calcium sulphate (I4_1/amd)
functional: HSE06
net magnetic moment μ: 0.0 Bohr magnetons per atom